{"formula": "a free-standing (001) film of 6 cation layers cut from polar orthorhombic (Pca21) Hf0.5Zr0.5O2", "case": "polar axis c, Hf and Zr in alternate planes, with 2 H2O taken up on each face and 1 × (H⁺ taken off on the positive face and H⁺ added on the negative face) per 26 Å² cell", "xc": "r2SCAN+rVV10", "remark": "not checked against measurements", "mean cation q_Bader (cation layer 1 from the +P face) [e]": 2.68, "mean cation q_Bader (cation layer 2 from the +P face) [e]": 2.67, "mean cation q_Bader (cation layer 3 from the +P face) [e]": 2.67, "mean cation q_Bader (cation layer 4 from the +P face) [e]": 2.67, "mean cation q_Bader (cation layer 5 from the +P face) [e]": 2.67, "mean cation q_Bader (cation layer 6 from the +P face) [e]": 2.68}
{"formula": "free-standing (001) slab of polar orthorhombic (Pca21) ZrO₂ with 4 cation layers", "case": "P ∥ c, OH⁻(ads) on the P+ face and H⁺(ads) on the P− face, 1 of each per 27 Å² cell", "xc": "r2SCAN+rVV10", "remark": "not checked against measurements", "mean cation q_Bader (cation layer 1 from the +P face) [e]": 2.64, "mean cation q_Bader (cation layer 2 from the +P face) [e]": 2.68, "mean cation q_Bader (cation layer 3 from the +P face) [e]": 2.68, "mean cation q_Bader (cation layer 4 from the +P face) [e]": 2.63}
{"formula": "a free-standing (001) film of 6 cation layers cut from polar orthorhombic (Pca21) HfO2", "case": "polar axis c, with 1 × (F⁻ added on the positive face and O replaced by F on the negative face) per 26 Å² cell", "xc": "r2SCAN+rVV10", "remark": "not checked against measurements", "mean cation q_Bader (cation layer 1 from the +P face) [e]": 2.63, "mean cation q_Bader (cation layer 2 from the +P face) [e]": 2.66, "mean cation q_Bader (cation layer 3 from the +P face) [e]": 2.66, "mean cation q_Bader (cation layer 4 from the +P face) [e]": 2.66, "mean cation q_Bader (cation layer 5 from the +P face) [e]": 2.66, "mean cation q_Bader (cation layer 6 from the +P face) [e]": 2.64}
{"formula": "a free-standing (100) film of 6 cation layers cut from rutile (P42/mnm) TiO2", "case": "2×2 cell, with 3 HF taken up on each face per 54 Å² cell", "xc": "r2SCAN+rVV10", "remark": "not checked against measurements", "mean cation q_Bader (cation layer 1 from the surface, two-face average) [e]": 2.35, "mean cation q_Bader (cation layer 2 from the surface, two-face average) [e]": 2.35, "mean cation q_Bader (cation layer 3 from the surface, two-face average) [e]": 2.36}